Within PBE+D3(BJ), a Cl-for-S substitution (ClS) in Cd2SSe (P-4m2) (+3% (001) epitaxial strain, dopant fraction 1/8) (remark: doubtful: it includes the strain energy of another functional's geometry) is found to have a ΔE_sub of 0.31 eV. Within SevenNet-l3i5 (machine-learned potential), Se substituting for P in GaInP2 (C2/m) (1 in 18) is found to have a ΔE_sub of -1.69 eV. Within r2SCAN, a Ge-for-Si substitution (GeSi) in PdSi (P213) (sublattice concentration 1/16) is found to have a ΔE_sub of 0.02 eV. A Hf-for-Zr substitution (HfZr) in TiZrS3Se (P3m1) (sublattice concentration 1/4) was studied in r2SCAN+rVV10 (remark: doubtful: it includes the strain energy of another functional's geometry), where its ΔE_sub equals -0.10 eV. Al substituting for Si in ZrSiC2 (R3m) (1 in 7) was studied in MACE-MPA-0 (machine-learned potential), where its ΔE_sub equals -0.05 eV. Within PBE, an I-for-Te substitution (ITe) in Cd2BaCTe (P3m1) (sublattice concentration 1/6) is found to have a ΔE_sub of 0.32 eV. Within r2SCAN, a Bi-for-Sn substitution (BiSn) (next to 2 Au and 4 Cu) in Sn4Cu3Au (P2/m) (sublattice concentration 1/16) (remark: doubtful: it includes the strain energy of another functional's geometry) is found to have a ΔE_sub of 0.38 eV. A W-for-Nb substitution (WNb) (3-fold site) in NbTa2N3 (P3) (sublattice concentration 1/6) was studied in PET-OMat-S (machine-learned potential), where its ΔE_sub equals 1.12 eV. Within PET-OMAD-S (machine-learned potential), an As-for-C substitution (AsC) in ZnSiCS (R3m) (sublattice concentration 1/7) is found to have a ΔE_sub of -1.34 eV. A Ta-for-Zr substitution (TaZr) in MoZrS3Te (P3m1) (sublattice concentration 1/4) was studied in PBE+D3(BJ), where its ΔE_sub equals 0.96 eV. Within PBEsol, a Zn-for-Ni substitution (ZnNi) in Al4NiPt3 (R3) (sublattice concentration 1/4) is found to have a ΔE_sub of 0.83 eV. A Pb-for-Sc substitution (PbSc) in InSc2YN4 (I4/mmm) (sublattice concentration 1/8) was studied in r2SCAN+rVV10 (remark: doubtful: it includes the strain energy of another functional's geometry), where its ΔE_sub equals 6.62 eV. Within PBE, a Si-for-Ga substitution (SiGa) in Ga4AsN3 (P-43m) (sublattice concentration 1/16) (remark: doubtful: it includes the strain energy of another functional's geometry) is found to have a ΔE_sub of -0.92 eV. Within PBEsol, a Si-for-Ga substitution (SiGa) in Al7Ga (Cmmm) (sublattice concentration 1/4) is found to have a ΔE_sub of 0.26 eV. Within SevenNet-0 (machine-learned potential), S substituting for F in LiF2H (R-3m) (1 in 16) is found to have a ΔE_sub of 5.22 eV. Within rSCAN, a Sn-for-Al substitution (SnAl) (site 1 of 2) in Al5InN6 (P31m) (sublattice concentration 1/15) (remark: doubtful: it includes the strain energy of another functional's geometry) is found to have a ΔE_sub of 5.41 eV. A Ni-for-Ir substitution (NiIr) in Al4CuIr (I422) (sublattice concentration 1/4) was studied in PBE (remark: doubtful: it includes the strain energy of another functional's geometry), where its ΔE_sub equals 0.71 eV. Within PET-OMat-S (machine-learned potential), V substituting for Hf in HfAu2 (I4/mmm) (1 in 9) is found to have a ΔE_sub of 1.51 eV. Ga substituting for Cu (site 2 of 2) in MgCuO2 (P21/m) (1 in 8) was studied in r2SCAN, where its ΔE_sub equals -2.82 eV. A Bi-for-Te substitution (BiTe) (next to 3 Re) in Re3MoS4Te4 (R3m) (sublattice concentration 1/8) was studied in PBE, where its ΔE_sub equals 0.68 eV. An I-for-Se substitution (ISe) in ZrSSe (P3m1) (sublattice concentration 1/9) was studied in PBE+D3(BJ), where its ΔE_sub equals -0.04 eV. Within MACE-MPA-0 (machine-learned potential), an Au-for-Mg substitution (AuMg) in Zn2MgO3 (P3m1) (+0.75% biaxial strain in the (0001) plane (cubic {111}), 1 in 4 substituted) is found to have a ΔE_sub of 6.46 eV. Within vdW-DF-C09, a Li-for-Cu substitution (LiCu) in θ-Ga2Cu (sublattice concentration 1/8) (remark: doubtful: it includes the strain energy of another functional's geometry) is found to have a ΔE_sub of -0.25 eV. Within r2SCAN+rVV10, O substituting for N (next to 3 Sb) in SbBN2 (P-3m1) (1 in 16) (remark: doubtful: it includes the strain energy of another functional's geometry) is found to have a ΔE_sub of -2.91 eV. La substituting for Ba (site 2 of 3) in Ba3Si4 (P42/mnm) (1 in 12) was studied in PBEsol+D3(BJ) (remark: doubtful: it includes the strain energy of another functional's geometry), where its ΔE_sub equals -0.53 eV. A S-for-N substitution (SN) in TiN (sublattice concentration 1/16) was studied in PBEsol (remark: doubtful), where its ΔE_sub equals 3.00 eV. Within SevenNet-0 (machine-learned potential), a F-for-O substitution (FO) (3-fold site) in SnSiO4 (Cmmm) (sublattice concentration 1/16) is found to have a ΔE_sub of 0.85 eV. An Al-for-Zn substitution (AlZn) (site 1 of 3) in 6H-ZnSe (sublattice concentration 1/18) was studied in PBEsol (remark: doubtful), where its ΔE_sub equals 0.98 eV. Within r2SCAN, a Mo-for-Ti substitution (MoTi) in Ti2ZrHfN4 (P-1) (sublattice concentration 1/8) is found to have a ΔE_sub of 2.95 eV. An As-for-Ge substitution (AsGe) (site 3 of 4) in SiGe (Pmm2) (sublattice concentration 1/12) was studied in PBE (remark: doubtful: it includes the strain energy of another functional's geometry), where its ΔE_sub equals 0.49 eV. Within PBE, a Bi-for-Se substitution (BiSe) in Au3RbSe2 (P-3m1) (sublattice concentration 1/12) (remark: doubtful) is found to have a ΔE_sub of 1.80 eV. Within PET-OMat-S (machine-learned potential), Ru substituting for Fe in FeNiAs4 (R-3m) (1 in 4) is found to have a ΔE_sub of -0.13 eV.